Li on Ti's site in amorphous Ti38B25N37, mean over sites by PBEsol on r²SCAN geometries (remark: not checked against measurements; a learned potential made the glass; some hops don't start from their lowest state; only 2 sites gave a value; sites were chosen for an easy hop of the host's atom) => binding energy to a neighboring Ti vacancy (positive = attractive) 0.01 eV, energy barrier for hopping into an adjacent Ti vacancy 0.18 eV, Ea(vacancy hop) − Ea(Ti self-hop), from barrier difference minus vacancy binding -1.17 eV
interstitial H near the interfaces of the HfO2/SiO2 stack on Si(001), SiO2 on the top face of Si(001), in the amorphous SiO2 1.4 Å from interface 1, 2-fold Si-coordinated at charge +1, 1-fold at charge -1 by HSE06 hybrid DFT (remark: one site in one model; its depth differs with its charge) => net spin moment of the cell at charge +1 0.00 μ_B, H–Si bond length, the shortest bond of the H atom, in charge state +1 1.575 angstrom, IAO charge of the H atom, charge state +1 -0.17 e
baddeleyite-type hafnia, defect pair of a S-on-O substitution and a Zr-on-Hf substitution, energetically preferred configuration in each charge state by DD-r²SCAN (remark: not checked against measurements) => relaxation volume in charge state 0 3.4 Å^3, biaxial strain coefficient of the formation energy, (001) plane, tensile strain positive, charge state q = 0 -303 meV/%, strain coefficient of the formation energy for uniaxial stress along [100], tension positive, charge state q = 0 -9 meV/%
rhodium metal (Rh) (Fm-3m), Cu_Rh-C_i pair, 108-site cell, d_pair = 3.32 Å, 3 host neighbors in common, CN(C–Rh) = 6 by r2SCAN meta-GGA (remark: not checked against measurements) => binding energy of the complex (positive if association is favoured) 0.150 eV
a-SiO2 (4.1 OH/nm²), reaction O-H* + O-Al(NMe2)2* → (O)2Al(NMe2)* + HNMe2 (later ligand exchange; following O-H* + Al(NMe2)3 → O-Al(NMe2)2* + HNMe2; the grafted Al is bonded to one O and one OH of the surface), 1.45 nm² surface cell by RPBE//r²SCAN+rVV10 (remark: r2SCAN+rVV10 missed its lab check on barriers; may be largely strain; one patch of a glass that a learned potential made; the path ends above the lowest product, and the step's own rise may be far lower) => overall activation energy (maximum energy increase from any state to any later state, including desorption) 1.10 eV
hafnon (hafnium orthosilicate), interstitial Sb atom, in the lowest-energy configuration along its migration path by HSE06 hybrid DFT (remark: a rival form or path lies close; not checked against measurements) => lowest principal value of the elastic dipole tensor for q = +3, EF = E_VBM (positive = expansive) 23.4 eV, middle eigenvalue of the elastic dipole tensor, charge state +3, EF at the valence band maximum (positive for lattice expansion) 34.5 eV, largest principal value of the elastic dipole tensor in charge state +3 with the Fermi level at the VBM (positive for lattice expansion) 44.1 eV
amorphous 1:3:2 indium-gallium-zinc oxide, O atom (neighbours Ga at 1.83 Å (which has 4 O), Ga at 1.88 Å (4 O), Zn at 2.02 Å (4 O)), melt-quench model no. 5, without defects, 1 eV smearing, energy calibration from the experimental ZnO peak position by r²SCAN with half a core hole (remark: such values missed their lab check; a learned potential made the glass) => O K-edge absorption onset at a cross section of 0.25 Mb 532.70 eV, O K-edge XAS centroid (528–548 eV) 539.15 eV, O K-edge XANES peak energy (peak 1 of 2) 537.7 eV, O K-edge absorption peak energy (2nd of 2 peaks) 543.4 eV
clean rutile TiO2 (110) surface, ordered monolayer of the phosphonic acid C2H7O3P (R-PO(OH)2 → RPO3H* + H*, R = ethyl, H* on a surface anion) by rev-vdW-DF2 (remark: not checked against measurements; sensitive to the slab's thickness; a small difference, which magnifies errors; at one density or more, not every molecule is bonded to the surface; at one density or more, a proton has passed between the heads, so the equation gives their average form; at one density or more, protons moved, so the layer isn't quite the equation's product) => reaction energy per additional molecule as coverage goes from 3.49 to 5.23 nm⁻² (negative if favourable) -1.0 eV
wurtzite GaN with 2.08% Li and 4.17% Ti on the cation sublattice, no applied stress, one quasirandom Ga45Ti2LiN48 supercell, single-domain homogeneous reversal by way of the h-BN-type structure by DFT (PBEsol) (remark: not checked against measurements) => ferroelectric switching barrier 397.4 meV per formula unit, energy of the polarization-reversed state with respect to the starting state, for a fixed dopant arrangement -0.7 meV per formula unit, spontaneous polarization Ps (half the switched charge along c) 132.8 μC/cm2
β-Si3N4(0001) surface terminated with 6.0 NH2 and 6.0 NH per nm², band of the antisymmetric N-H stretch of hydrogen-bonded NH2 bonded to Si (one mode per cell) at the reacting site before the step N-MoF5* + NH3 → N-MoF4(NH2)* + HF (earlier: MoF6 binds at N-H and loses F as HF; one surface proton had also moved), 1.5 nm² supercell by r²SCAN+rVV10 (remark: not checked against measurements) => IIR per cell (E ⊥ surface) 10 km/mol
gaseous Al(nBu)Cl2, name: butyldichloroaluminium by binary-encounter-Bethe (BEB) theory on G0W0 levels//ωB97X-D3(BJ) (remark: not checked against measurements) => electron-impact total ionization cross section (TICS) at 100 eV 20.2 Å², electron-impact total ionization cross section (TICS) at 200 eV 15.6 Å², electron-impact total ionization cross section (TICS) at 500 eV 8.93 Å², electron-impact total ionization cross section (TICS) at 1000 eV 5.36 Å²
amorphous Ga-Zn oxide (Ga:Zn = 1:1), Ga atom (bonded to 4 O; 3.53 Å from the defect) at an O vacancy holding one H (charge +1; as H on metal; the missing O was bonded to 2 Ga and 1 Zn; nearest metals Ga at 1.8 Å, Zn at 2.0 Å, Ga at 2.8 Å, Ga at 3.5 Å and Ga at 3.6 Å) by HSE06 on r²SCAN geometries (remark: such values missed their lab check; a learned potential made the glass; the sign means little, as η is near 1) => nuclear quadrupole coupling constant C_Q of ⁷¹Ga -28.7 MHz